Task: estimate the r²SCAN+U result for Mg$_{2}$CrNb$_{2}$O$_{8}$ (C2/c).
Answer: electron mass (along b) 4.9 m_e, electron mass (at 28° from c) 5.7 m_e and electron mass (at 14° from [101]) 11 m_e

Q: What does r²SCAN give for LiCa$_{2}$HgF$_{8}$ (P-1)?
A: The electron mass (at 2° from [1−10]) is 4.0 m_e and the electron mass (at 24° from [110]) is 28 m_e.

Q: What does r²SCAN+rVV10 give for ErI$_{2}$Br (C2/m)?
A: The electron mass (at 10° from a) is 0.78 m_e, the electron mass (along b) is 1.1 m_e and the electron mass (at 10° from the normal to the ab plane) is 1.7 m_e.

Task: estimate the r²SCAN+rVV10 result for RbTlSiSeS$_{2}$ (C2/m).
Answer: electron mass (along b) 0.84 m_e, electron mass (at 11° from [10−1]) 0.85 m_e and electron mass (at 11° from [101]) 2.6 m_e

Task: estimate the r²SCAN result for HfBaSi2O7 (C2).
Answer: electron mass (at 17° from [101]) 1.4 m_e, electron mass (at 7° from [10−1]) 2.6 m_e and electron mass (along b) 4.8 m_e

Task: estimate the r²SCAN result for CaAlSiN$_{3}$ (P2$_{1}$).
Answer: electron mass (at 8° from a) 0.77 m_e, electron mass (along b) 0.93 m_e and electron mass (at 8° from the normal to the ab plane) 2.9 m_e

Task: estimate the r²SCAN result for Ba$_{2}$AmTaO$_{6}$ (C2/m).
Answer: electron mass (along c) 2.7 m_e, electron mass (along b) 3.2 m_e and electron mass (normal to the bc plane) 13 m_e

Q: What does r²SCAN give for sillimanite-type LiZn(SO$_{4}$)F?
A: The electron mass (along b) is 0.41 m_e, the electron mass (along a) is 0.61 m_e and the electron mass (along c) is 0.65 m_e.

Task: estimate the r²SCAN+U result for NiCo$_{2}$SiO$_{4}$ (Cm).
Answer: electron mass (along b) 0.39 m_e, electron mass (at 5° from [101]) 0.57 m_e and electron mass (at 10° from [10−1]) 0.77 m_e

Q: What does r²SCAN give for KCaLaH$_{6}$ (P-6)?
A: The electron mass (in the ab plane) is 1.9 m_e and the electron mass (along c) is 0.94 m_e.

Task: estimate the r²SCAN+U result for BiNiO$_{3}$ (P2$_{1}$/m).
Answer: electron mass (at 7° from c) 1.7 m_e, electron mass (at 7° from the normal to the bc plane) 3.3 m_e and electron mass (along b) 5.9 m_e

Task: estimate the r²SCAN result for K$_{3}$Eu(BO$_{3}$)$_{2}$ (Pnnm).
Answer: electron mass (along b) 7.8 m_e, electron mass (along c) 7.9 m_e and electron mass (along a) 13 m_e